Computed values

compound  symmetry  case  theory  remark  γ_surf [J m-2]
wurtz-stannite Li2CdSnS4(010) surface  -  -  r2SCAN+rVV10  -  0.34
YPdAl(100) surface  #62  -  DFT (r2SCAN)  -  1.52
V3GaC2  P63/mmc  (20-21) surface  DFT (r2SCAN)  -  2.17
Pt3Au2(01-18) surface  #166  -  DFT (r2SCAN)  perhaps lowered by a distortion  1.33
La2Pt4Al3  Cmce  (041) surface  DFT (r2SCAN)  -  1.24
YCu2Sn2(103) surface  #129  -  DFT (r2SCAN)  -  0.92
Li2Pr2Cu15(10-14) surface  #166  -  DFT (r2SCAN)  -  1.38
B2 ScRh(111) surface  #221  -  DFT (r2SCAN)  -  2.01